Simulation summary

According to GGA-PBEsol, Mg substituting for Zn in Zn2SiO4 (I-42d) (1 in 8) has an energy of substitution of -2.72 eV.
At the GGA-PBEsol level, the neutral H<sub>i</sub> defect in hexagonal AlNbZrC (P-6m2) (32-atom cell) shows a DOS within ~0.4 eV of E<sub>F</sub> of 0.355 states/eV per atom.